Compound	Symmetry	System	Functional	Remark	Result
sapphire (aluminum oxide)	-	H<sub>i</sub>-H<sub>i</sub> pair, charge +1, spin 1/2, about C1 symmetry, nucleus: O with 4 Al at 1.86 to 2.00 Å and 2 H at 1.99 to 2.12 Å, 2.12 Å from the atom with the most spin	HSE06	this charge is never the stable one	isotropic ¹⁷O hyperfine coupling a -28.1 MHz; axial ¹⁷O hyperfine coupling b (A∥ = a + 2b) -9.38 MHz; quadrupole coupling eQVzz/h of ¹⁷O 2.10 MHz; field-gradient asymmetry η 0.59; net spin on the atom (in its Voronoi cell) 0.051 electrons; net s spin on the atom (in its PAW sphere) 0.003 electrons
alpha-quartz silica	-	Vac<sub>O</sub>-Vac<sub>Si</sub> pair, charge -1, spin 1/2, about C1 symmetry, nucleus: O with 1 Si at 1.59 Å, with the most spin	HSE06	-	isotropic ¹⁷O hyperfine coupling a -63.5 MHz; axial ¹⁷O hyperfine coupling b (A∥ = a + 2b) -75.8 MHz; quadrupole coupling eQVzz/h of ¹⁷O -7.77 MHz; field-gradient asymmetry η 0.70; net spin on the atom (in its Voronoi cell) 0.491 electrons; net s spin on the atom (in its PAW sphere) 0.011 electrons
baddeleyite-type hafnia	-	Fe<sub>Hf</sub>, charge +2, spin 3, about C1 symmetry, nucleus: O with 1 Fe at 2.21 Å and 2 Hf at 2.22 to 2.26 Å, 2.21 Å from the atom with the most spin	PBEsol on HSE06 geometries	a lower, rearranged state exists; not a gapped ground state in this method	isotropic ¹⁷O hyperfine coupling a -13.2 MHz; axial ¹⁷O hyperfine coupling b (A∥ = a + 2b) -12.3 MHz; quadrupole coupling eQVzz/h of ¹⁷O -7.64 MHz; net spin on the atom (in its Voronoi cell) 0.753 electrons
IGZO	P2/m	N<sub>O</sub>-Zn<sub>Ga</sub> pair, Ga and Zn ordered in rows, charge +3, spin 1/2, on the O site with 1 Ga and 3 In at a mean 2.15 Å, about C1 symmetry, nucleus: O with 1 N at 1.34 Å, 1 Zn at 2.10 Å and 1 In at 2.32 Å, 1.34 Å from the atom with the most spin	r2SCAN on HSE06 geometries	in a test radical the isotropic part was over 25% off the all-electron value	isotropic ¹⁷O hyperfine coupling a -28.3 MHz; axial ¹⁷O hyperfine coupling b (A∥ = a + 2b) -31.8 MHz